First-principles data

When F/Cu(111) (single adatom) is calculated with transition-state theory on r²SCAN+rVV10 (remark: this method missed its lab check on barriers), the hopping rate per path in the easiest direction at 25 °C is 3.7e+10 s⁻¹ and the hopping rate per path in the easiest direction at 100 °C is 9.3e+10 s⁻¹.
We ran transition-state theory on PBEsol with r²SCAN+rVV10's prefactor on an isolated Ru adatom on W(110) with 25% Pd in the top layer (remark: not checked against measurements; the added element's arrangement is assumed) and found that its hopping rate per path in the easiest direction at 25 °C is 4e-13 s⁻¹, its hopping rate per path in the easiest direction at 100 °C is 3.8e-08 s⁻¹, its hopping rate per path in the easiest direction at 250 °C is 0.018 s⁻¹ and its hopping rate per path in the easiest direction at 400 °C is 25 s⁻¹.
When an isolated W adatom on Mo(110) under 3% biaxial tensile strain is calculated with transition-state theory on RPBE with r²SCAN+rVV10's prefactor (remark: not checked against measurements), the hopping rate per path in the easiest direction at 25 °C is 2.2 s⁻¹, the hopping rate per path in the easiest direction at 100 °C is 520 s⁻¹, the hopping rate per path in the easiest direction at 250 °C is 270000 s⁻¹ and the hopping rate per path in the easiest direction at 400 °C is 8.4e+06 s⁻¹.
We ran transition-state theory on RPBE with r²SCAN+rVV10's prefactor on one Mo adatom on the Ir(111) surface biaxially compressed by 3% (remark: not checked against measurements) and found that its hopping rate per path in the easiest direction at 25 °C is 69000 s⁻¹, its hopping rate per path in the easiest direction at 100 °C is 2.5e+06 s⁻¹, its hopping rate per path in the easiest direction at 250 °C is 1.4e+08 s⁻¹ and its hopping rate per path in the easiest direction at 400 °C is 1.4e+09 s⁻¹.
We ran transition-state theory on RPBE with PBEsol's prefactor on a single Mo adatom on Ta(110) with Co in a quarter of its top layer (remark: not checked against measurements; the adatom is metastable, as it's lower once it enters or rearranges the surface; the slab's magnetism may be an artefact; the added element's arrangement is assumed) and found that its hopping rate per path in the easiest direction at 25 °C is 7.2e-16 s⁻¹, its hopping rate per path in the easiest direction at 100 °C is 2.8e-10 s⁻¹, its hopping rate per path in the easiest direction at 250 °C is 0.00064 s⁻¹ and its hopping rate per path in the easiest direction at 400 °C is 2.2 s⁻¹.
When a single Rh adatom on 1 ML pseudomorphic Rh/Ru(0001) is calculated with transition-state theory on RPBE with r²SCAN+rVV10's prefactor (remark: not checked against measurements; the added element's arrangement is assumed), the hopping rate per path in the easiest direction at 25 °C is 5.3e+09 s⁻¹, the hopping rate per path in the easiest direction at 100 °C is 1.7e+10 s⁻¹ and the hopping rate per path in the easiest direction at 250 °C is 6.7e+10 s⁻¹.